{"compound": "Au8Sn(100)", "space_group": "I4/mmm", "system": "8.8 Å film", "method": "LDA", "remark": "doubtful: it includes the strain energy of another functional's geometry", "surface formation energy [J/m^2]": 1.66}
{"compound": "TaSn3S4Se4", "space_group": "P2/m", "system": "point defect Te_S (next to 2 Sn and 1 Ta), 1 in 8", "method": "rVV10", "substitution energy [eV]": 0.94}
{"compound": "Pb3Sn2SSe4", "space_group": "I4/mmm", "system": "(100) surface, 4.2 Å film", "method": "HSE06", "computed E_gap [eV]": 1.93}
{"compound": "Ti6GaN", "system": "slab model of the (11-20) surface, about 12 Å thick (on the ordered crystal's own axes)", "method": "LDA", "DOS near E_F (about ±0.2 eV) [states/eV per atom]": 1.260}
{"compound": "WAs2", "space_group": "Cmc21", "method": "PET-OMat-S (machine-learned potential)", "G_H [GPa]": 92.82, "Hill Young's modulus E_H [GPa]": 229.7, "ν_H": 0.237, "longitudinal sound velocity v_l (polycrystalline) [km s⁻¹]": 5.043, "transverse sound velocity v_t of the polycrystalline aggregate [km s⁻¹]": 2.959, "elastic Debye temperature θ_D [K]": 376.7}
{"compound": "HgZn7S7Te", "space_group": "Pm", "method": "r²SCAN", "lattice constant a [angstrom]": 6.805, "cell length b [angstrom]": 3.911, "cell length c [angstrom]": 12.85, "∠(a, c) of the conventional cell [deg]": 90.10}
{"compound": "VPt4Pd2(001)", "space_group": "C2/m", "system": "12.2 Å film", "method": "r2SCAN+SOC", "DOS near E_F (about ±0.2 eV) [states/eV per atom]": 1.081}
{"compound": "D019 MoCo3", "space_group": "P63/mmc", "system": "Y substituting for Mo, 1 in 6", "method": "BEEF-vdW", "remark": "doubtful: it includes the strain energy of another functional's geometry", "substitution energy [eV]": 0.87}
{"compound": "In3Ga3As2Sb4", "space_group": "Cm", "system": "point defect In_Sb^{0} (next to 4 In), 36-atom cell, from the pure elements", "method": "LDA", "remark": "doubtful: it includes the strain energy of another functional's geometry", "E_f [eV]": 1.19}
{"compound": "PuSi", "space_group": "Pnma", "system": "(001) surface, 5.6 Å film", "method": "GAM", "DOS near E_F (about ±0.2 eV) [states/eV per atom]": 2.982, "spin polarization near the Fermi level [%]": 86.07, "maximum local spin moment [Bohr magnetons]": 5.699}
{"compound": "Hf2S3Se", "space_group": "Pm", "method": "HSE06+D3", "average interlayer spacing [angstrom]": 6.131}
{"compound": "Li2Si3GeAs6", "space_group": "P1", "method": "HSE06", "formation energy per atom [eV/atom]": -0.24}